Calculated properties

SnBeAg$_{2}$S$_{4}$ [I$\bar{4}$, no. 82] by r²SCAN -> stiffness coefficient c$_{16}$ -0.3 GPa
AuAgSe [Cmcm, no. 63] by r²SCAN -> stiffness coefficient c$_{44}$ 8.5 GPa, stiffness coefficient c$_{55}$ 13.1 GPa, stiffness coefficient c$_{66}$ 7.2 GPa
alpha-YPS by r²SCAN -> stiffness coefficient c$_{24}$ -2.7 GPa, stiffness coefficient c$_{25}$ 7.2 GPa, stiffness coefficient c$_{26}$ 2.4 GPa, stiffness coefficient c$_{34}$ -1.2 GPa, stiffness coefficient c$_{35}$ 12.3 GPa, stiffness coefficient c$_{36}$ 0.9 GPa
InZnZr [Cmmm, no. 65] by r²SCAN -> stiffness coefficient c$_{11}$ 169 GPa, stiffness coefficient c$_{12}$ 60.6 GPa, stiffness coefficient c$_{13}$ 78.5 GPa, stiffness coefficient c$_{22}$ 163 GPa, stiffness coefficient c$_{23}$ 63.7 GPa, stiffness coefficient c$_{33}$ 156 GPa